First-principles data

Compound  Functional  Remark  Rate per path of hopping in the easiest direction (25 °C) [s⁻¹]  Rate per path of hopping in the easiest direction (100 °C) [s⁻¹]  Rate per path of hopping in the easiest direction (250 °C) [s⁻¹]  Rate per path of hopping in the easiest direction (400 °C) [s⁻¹]
single Ru adatom on W(110) with Ag in a quarter of its top layer  transition-state theory on r2SCAN+rVV10  not checked against measurements; the added element's arrangement is assumed  7.9e-24  1.2e-16  1.8e-08  0.00063
one Cu adatom on pseudomorphic 2 ML Cu/Ru(0001)  transition-state theory on PBEsol with r2SCAN+rVV10's prefactor  not checked against measurements; the added element's arrangement is assumed; only a scale, as the barrier is under 3 kT  4.8e+11  6.6e+11  9.4e+11  1.1e+12